Calculated properties

| compound | symmetry | system | theory | remark | result |
|---|---|---|---|---|---|
| Mo2 S1 Se2 Te1 | - | Br at the S position (BrS) in a sheet, 25% Br | PBEsol+SOC | - | net μ_spin per cell 0.998 Bohr magnetons; maximum site-projected spin moment 0.416 Bohr magnetons; magnitude of the largest atomic orbital magnetic moment 0.010 Bohr magnetons |
| H1 K2 Rb1 Te1 | P4/mmm, No. 123 | As at the Te position (AsTe), 1 in 8 | r2SCAN+rVV10 | - | net μ_spin per cell 1 Bohr magnetons; maximum site-projected spin moment 0.749 Bohr magnetons |
| O5 Ta2 | Pmmn, No. 59 | Si at the O position (SiO) (site 1 of 3), 10% Si | LDA | doubtful | net μ_spin per cell 0.041 Bohr magnetons |
| O5 Sr3 Ti1 | I4/mcm, No. 140 | Rb at the Sr position (RbSr) (10-fold site), 1 in 12 | r2SCAN | - | net μ_spin per cell 1 Bohr magnetons; maximum site-projected spin moment 0.274 Bohr magnetons |
| Mg1 O6 Zn5 | Pm, No. 6 | Cu at the Zn position (CuZn) (site 3 of 5), 1 in 10 | r2SCAN+D3(BJ) | - | net μ_spin per cell 1 Bohr magnetons; maximum site-projected spin moment 0.665 Bohr magnetons |
| S10 Sn2 Ti2 Zr1 | P3m1, No. 156 | Br at the S position (BrS) (site 6 of 10), 1 in 30 | r2SCAN+rVV10 | doubtful | net μ_spin per cell 0.387 Bohr magnetons; maximum site-projected spin moment 0.044 Bohr magnetons |
| MgCdSTe | P3m1 | Sb substituting for Te (site 1 of 3), 1 in 12 | PBEsol | doubtful: the moment doesn't fit the electron count, so bands are partly filled on this k-mesh | net μ_spin per cell 0.556 Bohr magnetons; maximum site-projected spin moment 0.146 Bohr magnetons |
| chalcopyrite MgSiAs2 | I-42d | Au substituting for Mg, 1 in 16 | r2SCAN | - | net μ_spin per cell 0.998 Bohr magnetons; maximum site-projected spin moment 0.157 Bohr magnetons |
| α-Cs3Sb2Cl9 | P-3m1, No. 164 | Hg at the Sb position (HgSb), 1 in 4 | r2SCAN | doubtful | net μ_spin per cell 0.333 Bohr magnetons; maximum site-projected spin moment 0.063 Bohr magnetons |
| Mg3CdZn2S6 | Cm | Bi substituting for Mg (site 1 of 3), 1 in 9 | PBEsol | - | net μ_spin per cell 1 Bohr magnetons; maximum site-projected spin moment 0.263 Bohr magnetons |
| Hf2 Pt1 S4 Se2 | P3m1, No. 156 | As at the Se position (AsSe) (next to 3 Hf), 12.5% As | BEEF-vdW | doubtful: it relaxed to a cell whose proportions differ from the given one's by over 8% | net μ_spin per cell 0.011 Bohr magnetons; maximum site-projected spin moment 0.000 Bohr magnetons |
| Ga4 N3 P1 | I-42m, No. 121 | C at the N position (CN) (site 2 of 2), 8.33% C | LDA | doubtful | net μ_spin per cell 0.333 Bohr magnetons; maximum site-projected spin moment 0.064 Bohr magnetons |
| chalcopyrite CuGaTe2 | I-42d, No. 122 | Ru at the Ga position (RuGa), 1 in 10 | PBEsol | doubtful: the moment doesn't fit the electron count, so bands are partly filled on this k-mesh | net μ_spin per cell 0.704 Bohr magnetons; maximum site-projected spin moment 0.354 Bohr magnetons |
| Ca1 O2 Sr1 | P4/mmm, No. 123 | neutral interstitial Ca (Ca_i), 32-atom cell | r2SCAN+D4 | doubtful | net μ_spin per cell 0.277 Bohr magnetons; maximum site-projected spin moment 0.066 Bohr magnetons |
| α-WO3 | P4/nmm, No. 129 | Ir at the W position (IrW), 1 in 8 | PBEsol+SOC | doubtful: the moment doesn't fit the electron count, so bands are partly filled on this k-mesh | net μ_spin per cell 1.451 Bohr magnetons; maximum site-projected spin moment 0.536 Bohr magnetons; magnitude of the largest atomic orbital magnetic moment 0.180 Bohr magnetons |
| orthorhombic CaTiO3 | Pnma, No. 62 | Ta at the Ti position (TaTi), 1 in 8 | r2SCAN | doubtful | net μ_spin per cell 0.422 Bohr magnetons; maximum site-projected spin moment 0.066 Bohr magnetons |
| Al5 Ga1 P6 | R3, No. 146 | neutral Ga vacancy defect (VGa), 48-atom cell | r2SCAN | - | net μ_spin per cell 3 Bohr magnetons; maximum site-projected spin moment 0.382 Bohr magnetons |
| Cl2 Cs2 F4 Hf1 | C2/m, No. 12 | Te at the Cl position (TeCl), 1 in 8 | r2SCAN+D3(BJ)-ATM | doubtful: it relaxed to a cell whose proportions differ from the given one's by over 8% | net μ_spin per cell 1 Bohr magnetons; maximum site-projected spin moment 0.602 Bohr magnetons |
| Al1 O6 Sc2 V1 | R3, No. 146 | Zn at the Al position (Zn_Al), 1 in 4 | optPBE-vdW | - | net μ_spin per cell 7 Bohr magnetons; maximum site-projected spin moment 1.735 Bohr magnetons |
| Ga3 N2 P1 | Cm, No. 8 | Si at the N position (SiN) (site 3 of 4), 1 in 12 | PBEsol | doubtful | net μ_spin per cell 0.290 Bohr magnetons; maximum site-projected spin moment 0.054 Bohr magnetons |
| O3 Sr1 Te1 | P21/c, No. 14 | P at the O position (PO) (site 3 of 3), 1 in 24 | BEEF-vdW | - | net μ_spin per cell 1 Bohr magnetons; maximum site-projected spin moment 0.265 Bohr magnetons |
| In4 S1 Se3 | P63mc, No. 186 | As at the S position (AsS), 1 in 6 | LDA | doubtful | net μ_spin per cell 0.000 Bohr magnetons; maximum site-projected spin moment 0.000 Bohr magnetons |
| Pb1 Se2 Sr1 | P4/mmm, No. 123 | In at the Pb position (InPb), 1 in 8 | sX-LDA | - | net μ_spin per cell 1 Bohr magnetons; maximum site-projected spin moment 0.380 Bohr magnetons |
| Mg1 O3 V1 | Cmcm, No. 63 | Ni at the vanadium position (Ni_V), 1 in 6 | PBEsol | doubtful: the moment doesn't fit the electron count, so bands are partly filled on this k-mesh | net μ_spin per cell 6.044 Bohr magnetons; maximum site-projected spin moment 1.612 Bohr magnetons |
| Mg1 Te1 | R-3m, No. 166 | Bi at the Te position (BiTe), 1 in 14 | r2SCAN+D4 | - | net μ_spin per cell 1 Bohr magnetons; maximum site-projected spin moment 0.304 Bohr magnetons |
| Ag1 F6 K1 Zr1 | P312, No. 149 | neutral interstitial Ag (Ag_i), 27-atom cell | LDA | doubtful | net μ_spin per cell 0.472 Bohr magnetons; maximum site-projected spin moment 0.186 Bohr magnetons |
| LiFeSi2O6 | C2/c | Mn substituting for Fe, 1 in 4 | r2SCAN | not the ground state | net μ_spin per cell 19 Bohr magnetons; maximum site-projected spin moment 4.050 Bohr magnetons |
| elpasolite-type K2LiFeF6 | Fm-3m, No. 225 | neutral interstitial Li (Li_i), 30-atom cell | HSE06 | - | net μ_spin per cell 14 Bohr magnetons |
| F6 Ni1 Rh1 | R-3, No. 148 | Mg at the Ni position (MgNi), 1 in 4 | r2SCAN | - | net μ_spin per cell 10 Bohr magnetons; maximum site-projected spin moment 1.804 Bohr magnetons |
| Al1 B2 La1 O6 | R-3, No. 148 | Ca at the La position (CaLa), 1 in 4 | LDA | - | net μ_spin per cell 1 Bohr magnetons; maximum site-projected spin moment 0.070 Bohr magnetons |
| Ba1 Co1 O6 Os1 | P312, No. 149 | neutral interstitial Ba (Ba_i), 27-atom cell | r2SCAN | - | net μ_spin per cell 3 Bohr magnetons; maximum site-projected spin moment 0.862 Bohr magnetons |
| Ag1 Ba1 S2 Se1 Y1 | Cmcm, No. 63 | As at the Se position (AsSe), 1 in 6 | r2SCAN+D3(BJ) | doubtful | net μ_spin per cell 0.967 Bohr magnetons; maximum site-projected spin moment 0.244 Bohr magnetons |